Computed values

formula, symmetry, system, theory, remark, result
LiAlSnSiN4, "I-4, No. 82", -, HSE, -, calculated E_gap 3.41 eV
VO2F·H2O, Pc, -, r²SCAN+rVV10, -, decomposition energy ΔE_d (compound minus competing phases) 5 meV per atom
Hf2TaW3, "R-3m, No. 166", -, r²SCAN, -, density 16.25 g/cc; decomposition energy ΔE_d (compound minus competing phases) -11 meV per atom; E_coh 7.57 eV/atom; Fermi-level density of states 0.40 per eV per atom
Ba5La3Sb6, "P1, No. 1", -, r²SCAN+rVV10, -, ΔH_f -1.36 eV/atom
Na4P2Se6, "P21/c, No. 14", -, "derived from HSE06, and from the study of doping limits (r²SCAN+rVV10, against HSE06's band edges)", -, energy difference between the n-type and p-type doping limits 1.01 eV
BiNb3O10, "P-1, No. 2", -, HSE, -, calculated minimum vertical gap between the valence and conduction bands 2.86 eV
W2Re3O2N8H5 (401) surface, "Cm, No. 8", -, r²SCAN+rVV10, may be polar, E_surf 1.85 J/m²
SrAl2O4 (100) surface, "C2, No. 5", -, r²SCAN, -, E_surf 1.46 J/m²
Ti3Al5, "C2/m, No. 12", -, r²SCAN, -, net spin moment 0.00 μ_B/atom
Rb4SrGd2ThO8, C2/m, -, "r²SCAN+U, at the ground state's structure", -, estimated E_C − E_5d(Ce³⁺) 0.25 eV
Ni5AlSi, P4/mmm, (111) surface, r²SCAN, -, E_surf 2.24 J/m²
AgPaO3, "R-3c, No. 167", -, r²SCAN, -, elastic shear modulus 44 GPa; Young's modulus E 121 GPa
Nb2SiB2, "Pmmn, No. 59", -, GGA-PBEsol, -, B_0 250 GPa
KTa3Si6N12, "P-62m, No. 189", -, r²SCAN+rVV10, -, density 5.69 g/cc; decomposition energy ΔE_d (compound minus competing phases) 45 meV per atom; E_coh 6.39 eV/atom; Fermi-level density of states 0.17 per eV per atom
HfZr2C3, "P-3m1, No. 164", -, r²SCAN, -, cell volume per atom 12.9 A^3/atom
In4N3F3, I213, -, HSE, -, ΔH_f -0.95 eV/atom
Y2Cr2C3, "C2/m, No. 12", -, r²SCAN, -, elastic shear modulus 91 GPa; Young's modulus E 222 GPa
C14 TmMg2, -, -, r²SCAN, 4f moments left out, net spin moment 0.00 μ_B/atom
Na2LiBa4AgTe4F4, P222, -, r²SCAN, -, elastic shear modulus 20 GPa; Young's modulus E 51 GPa
Zr8TiNbZn2Sb4, I-42m, -, r²SCAN, -, density 7.50 g/cc; decomposition energy ΔE_d (compound minus competing phases) 1 meV per atom; E_coh 5.01 eV/atom; Fermi-level density of states 0.67 per eV per atom
AcI3, "P-6, No. 174", -, r²SCAN+rVV10, -, cell volume per atom 47.2 A^3/atom
Cs2InBTe5, P-1, -, r²SCAN+rVV10, -, ΔH_f -0.60 eV/atom
TaMnAl (010) surface, "Cmcm, No. 63", -, r²SCAN, -, E_surf 2.44 J/m²
RbMgAs, "P4/nmm, No. 129", -, r²SCAN, -, density 3.57 g/cc; decomposition energy ΔE_d (compound minus competing phases) -116 meV per atom; E_coh 2.60 eV/atom